The (1 1 0) facet of Al4 Co8 Fe3 Zr1 in I4/mmm was studied in r2SCAN, where its surface energy equals 2.35 J/m2.
The (10$\bar{1}$1) facet of B1 N2 O3 Y3 in P$\bar{6}$m2 was studied in r2SCAN (remark: may be polar), where its surface energy equals 1.34 J/m2.
The (1 0 3) facet of Bi3 V1 in Pnma was studied in r²SCAN+rVV10, where its surface energy equals 0.48 J/m2.
The (321) surface of Fe7Si in Pm-3 was studied in r2SCAN, where its surface energy equals 2.21 J/m2.
Within r2SCAN, the (0 4 1) facet of O4 Th1 V1 in Cmc2$_{1}$ is found to have a surface energy of 1.04 J/m2.
Within r2SCAN, the (01$\bar{1}$5) facet of Al2 Ni1 O6 Si1 in R3 (remark: may be polar) is found to have a surface energy of 1.78 J/m2.
The (1 1 0) facet of C1 Co1 Lu1 in P2$_{1}$/c (no spin) was studied in r2SCAN, where its surface energy equals 1.66 J/m2.
The (1 0 3) facet of Ba1 Mg1 Te2 in Pnma was studied in r²SCAN+rVV10, where its surface energy equals 0.51 J/m2.
Within r2SCAN, the (301) surface of Mn4Rh3Pt in P4/mmm is found to have a surface energy of 2.12 J/m2.
Within r2SCAN, the (1 0 0) facet of Cr4 Cu1 S8 Sc1 in F$\bar{4}$3m (remark: may be polar) is found to have a surface energy of 0.63 J/m2.
Within r2SCAN, the (1 1 0) facet of Mg1 S2 Zn1 in I$\bar{4}$2d is found to have a surface energy of 0.61 J/m2.
Within r2SCAN, the (11$\bar{2}$1) facet of Co3 Pd2 V1 in P$\bar{6}$2m is found to have a surface energy of 1.95 J/m2.
Within r²SCAN+rVV10, the (210) surface of Fr2Te in Fm-3m is found to have a surface energy of 0.28 J/m2.
The (1 0 0) facet of Al2 Co3 Cu1 Ti2 in Pn$\bar{3}$m was studied in r2SCAN, where its surface energy equals 2.59 J/m2.
The (112) surface of Ca4P2Te in I-42d was studied in r²SCAN+rVV10, where its surface energy equals 0.89 J/m2.
The (1 $\bar{1}$ 1) facet of CsK$_{4}$BaMg$_{8}$Ga$_{8}$(NO)F$_{48}$·2H$_{2}$O in P1 was studied in r2SCAN (remark: perhaps lowered by a distortion), where its surface energy equals 0.64 J/m2.
Within r²SCAN+D4, the (401) surface of As2Se3 in C2/m is found to have a surface energy of 0.19 J/m2.
The (0 0 1) facet of Be8 C3 Mg1 N2 in I$\bar{4}$m2 was studied in r2SCAN, where its surface energy equals 2.29 J/m2.
Within r²SCAN+rVV10, the (0 0 1) facet of Cd3 Hg2 S4 Se1 in I$\bar{4}$m2 (remark: may be polar) is found to have a surface energy of 1.37 J/m2.
Within r2SCAN, the (0 1 0) facet of Cr1 Fe4 Mn3 Ti3 Zr1 in Pm is found to have a surface energy of 2.23 J/m2.
Within r2SCAN, the (113) surface of Zn2SiO4 in Fddd (remark: perhaps lowered by a distortion) is found to have a surface energy of 0.88 J/m2.
The (1 1 1) facet of C1 Co1 Cr3 Ni1 Si1 in F$\bar{4}$3m was studied in r2SCAN, where its surface energy equals 2.37 J/m2.
Within PBEsol, the (10$\bar{1}$0) facet of C1 Co3 Ni3 in P31m is found to have a surface energy of 2.50 J/m2.
The (01$\bar{1}$5) facet of Ba1 O8 Te2 Tl2 in R$\bar{3}$m was studied in r2SCAN (remark: perhaps lowered by a distortion), where its surface energy equals 0.26 J/m2.